Calculated properties

| Crystal | Symmetry | System | expt. | Method | Remark | Computed E$_{gap}$ [eV] |
|---|---|---|---|---|---|---|
| Cu$_{3}$Al | P6$_{3}$/mmc, #194 | - | - | DFT (LDA) | - | 0.00 |
| Ba$_{5}$P$_{4}$ | Cmce, #64 | - | - | HSE12s | - | 1.53 |
| ordered Sn$_{0.25}$Si$_{0.75}$ | Pmmn, #59 | (100) slab, 12.1 Å film, hydrogen-capped | - | DFT (LDA) | - | 0.99 |
| La$_{2}$InGe | Amm2, #38 | (010) slab, 4.6 Å film | - | DFT-HSE06 | - | 0.00 |
| orthorhombic TiHfSr$_{2}$Ba$_{2}$S$_{8}$ | Amm2 | - | - | DFT-HSE06 | - | 1.05 |
| Pd$_{5}$PtAl$_{2}$ | I4/mmm, #139 | - | - | WC | - | 0.00 |
| Y$_{3}$RhGa$_{3}$Sn$_{2}$ | - | (10$\bar{1}$0) surface slab, about 12 Å thick (on the ordered crystal's own axes) | - | SG4 | - | 0.00 |
| Ti$_{3}$In | Pm$\bar{3}$m, #221 | (111) slab, 4.7 Å film | - | vdW-DF3-opt2 | - | 0.00 |
| Mg$_{2}$Al$_{2}$S$_{2}$Se$_{3}$ | P$\bar{3}$m1, #164 | two-dimensional (2D) nanosheet, 2 layers | - | HSE06+D3 | - | 2.47 |
| MnPt$_{2}$Al | P4/mmm, #123 | (110) slab, 12.1 Å film | - | DFT-PBEsol | not the ground state | 0.00 |
| Y3C2 | R-3m | (11-20) surface, 7.2 Å film | - | vdW-DF3-opt2 | - | 0.00 |
| PbTe | - | (11-20) film, about 11 Å thick | - | DFT-HSE06 | - | 0.17 |
| YZr5In6 | Immm | (001) surface, 13.4 Å film | - | DFT-HSE06 | - | 0.00 |
| BaPdP | I4$_{1}$md, #109 | (100) slab, 8.7 Å film | - | WC | - | 0.00 |
| ordered Ba$_{0.5}$Ca$_{0.5}$ | P4/nmm, #129 | (110) slab, 9.9 Å film | - | HISS | - | 0.00 |
| NiPt3Si4Ge4 | P4/mmm | - | - | DFT-HSE06 | - | 0.00 |
| AgCu$_{2}$PSe$_{4}$ | I$\bar{4}$2m, #121 | (100) slab, 8.6 Å film | - | DFT-HSE06 | - | 1.57 |
| Pb$_{4}$SnSTe$_{4}$ | Cm, #8 | (010) slab, 9.1 Å film | - | DFT-r2SCAN | - | 1.06 |
| RbFeO$_{6}$I | P312, #149 | - | - | DFT-HSE06 | - | 3.14 |
| BaZnAl$_{3}$ | - | (100) surface slab, about 13 Å thick | - | HISS | - | 0.00 |
| Mg$_{2}$Zn$_{3}$Al$_{2}$ | C2/m, #12 | (010) slab, 10.2 Å film | - | HSE12 | - | 0.00 |
| HfZr2TiO8 | C222 | - | - | evGW0@r2SCAN | - | 5.46 |
| ZrV$_{3}$C$_{4}$ | R$\bar{3}$m, #166 | (11$\bar{2}$0) slab, 7.5 Å film | - | DFT-HSE06 | - | 0.00 |
| TaAl | I41/amd | (101) surface, 10.7 Å film | bulk TaAl (phase not stated): band gap 0 eV (metallic, no gap) | HSE03 | - | 0.00 |
| Rh$_{4}$NiIn$_{5}$ | P4/mmm, #123 | (101) slab, 9.2 Å film | - | DFT-r2SCAN | - | 0.00 |
| Hf6AlAs2 | P-62m | (10-10) surface, 6.3 Å film | - | DFT-HSE06 | - | 0.00 |
| ordered In$_{0.4}$Al$_{0.6}$P$_{0.6}$As$_{0.4}$ | Cm, #8 | (010) slab, 4.0 Å film | - | SOGGA | - | 1.92 |
| Y$_{2}$PdAuAl$_{4}$ | Amm2, #38 | (010) slab, 10.9 Å film | - | WC | - | 0.00 |
| Pt$_{3}$Sn$_{4}$ | C2/m, #12 | - | - | HSE12s | - | 0.00 |
| ordered Ba$_{0.5}$Ca$_{0.5}$F | R$\bar{3}$m, #166 | (10$\bar{1}$0) slab, 7.5 Å film | - | PBEsol+D3 | - | 0.00 |
| In3GaSe2S2 | Pm | sheet, 1 layer | - | rev-vdW-DF2 | - | 1.54 |
| HfPd4Al3 | R-3m | (11-20) surface, 6.6 Å film | - | DFT-r2SCAN | - | 0.00 |